According to RPBE//rev-vdW-DF2, CO/Ni(111) (cell cross-section 0.85 nm^2) (remark: not checked against measurements) has an E_ads per adsorbate at 1.2 nm⁻² (average, negative = bound) of -1.48 eV, an E_ads per adsorbate at 4.7 nm⁻² (average, negative = bound) of -1.45 eV, an E_ads per adsorbate at 7.1 nm⁻² (average, negative = bound) of -1.41 eV, an E_ads per adsorbate at 9.4 nm⁻² (average, negative = bound) of -1.36 eV, an E_ads per adsorbate at 11.8 nm⁻² (average, negative = bound) of -1.11 eV and an E_ads per adsorbate at 14.2 nm⁻² (average, negative = bound) of -0.85 eV.
At the optB88-vdW//rev-vdW-DF2 level, an adlayer of chd on Ru(10-11) (0.93 nm² cell, chd: 1,3-cyclohexadiene) (remark: not checked against measurements) shows an E_ads per adsorbate at 2.2 nm⁻² (average, negative = bound) of -2.31 eV and an E_ads per adsorbate at 3.2 nm⁻² (average, negative = bound) of -2.07 eV.
According to optB88-vdW//rev-vdW-DF2, CO/Mo(110) (cell cross-section 1.12 nm^2) (remark: a forced packing, past saturation) has an E_ads per adsorbate at 17.8 nm⁻² (average, negative = bound) of -0.91 eV.
According to RPBE//rev-vdW-DF2, an adlayer of dmbd on Al-terminated RuAl(100) (1.61 nm² cell, dmbd: 2,3-dimethylbutadiene) (remark: not checked against measurements; a forced packing, past saturation; lies above a mixture of thinner and denser layers in rev-vdW-DF2) has an E_ads per adsorbate at 3.1 nm⁻² (average, negative = bound) of 0.17 eV.